| Compound | Space group | System | expt. | Method | Remark | Result |
|---|---|---|---|---|---|---|
| Ge3 Ni1 Pd2 Ta1 Ti2 | Amm2, no. 38 | - | - | DFT-LDA | doubtful: it includes the strain energy of another functional's geometry | formation energy from the elements -0.65 eV per atom |
| Hf1 Se6 Ta1 Zr1 | Cm, no. 8 | two-dimensional structure, 2-layer-thick film | - | PBE+D3(BJ) | - | workfunction 4.97 eV |
| fcc Hf | - | (110) surface, 18.7 Å thick film | - | DFT (PBEsol) | - | surface energy 1.93 J m-2 |
| Se1 Te1 Zn2 | P3m1, no. 156 | - | - | DFT (PBE) | - | directionally averaged hole effective mass (harmonic mean) 0.195 mₑ; Hill-averaged shear modulus GH 23.44 GPa; isotropic Young's modulus in the Voigt–Reuss–Hill (VRH) scheme 60.47 GPa; elastic stiffness coefficient c11 80.99 GPa; elastic stiffness coefficient c12 34.81 GPa |
| Ac1 H2 | Fm-3m, no. 225 | neutral H vacancy, simulation box of 48 atoms | - | r2SCAN+D3(BJ) | - | electronic DOS in a window of about ±0.4 eV centered on the Fermi energy 0.303 states/eV per atom |
| Se1 Sn2 Te1 | R-3m, no. 166 | Sn-site Bi, 1 of 14 replaced | - | DFT-LDA | - | substitution energy 0.69 eV |
| Rb4PbCl6 | R-3c | - | - | PET-MAD-S 1.6+D3(BJ) (machine-learned potential) | - | elastic stiffness coefficient c44 11.97 GPa; maximum zone-centre vibrational frequency of the computational cell 215.6 cm-1; polycrystalline Poisson's ratio ν (Hill average) 0.278; vL (polycrystal) 2.905 km/s; transverse sound velocity vt of the polycrystalline aggregate 1.611 km/s; elastic-constant Debye temperature TD 166.6 K |
| CdGeP2 chalcopyrite | - | (110) surface, 4.0 Å thick film | bulk CdGeP2 (I-42d): band gap = 1.8 eV | revPBE | - | theoretical E_gap 1.29 eV |
| Ag1 Al3 Cu2 | C2, no. 5 | (100) surface, 6.8 Å thick film | - | DFT (PBEsol) | - | workfunction 4.50 eV |
| CuO | P42/mmc | - | CuO (monoclinic, C2/c): formation enthalpy = -155.2 kJ/mol (298 K) | DFT (PBEsol) | - | formation energy from the elements -0.59 eV per atom |
| hexagonal perovskite RbNiCl3 | - | neutral native Ni interstitial, 30-atom supercell, elemental reference states | - | DFT (r2SCAN) | doubtful: it includes the strain energy of another functional's geometry | E_form 1.99 eV |
| C1 O2 Ti2 | I-4m2, no. 119 | (100) surface, 4.9 Å thick film | - | DFT (PBEsol) | - | workfunction 4.36 eV |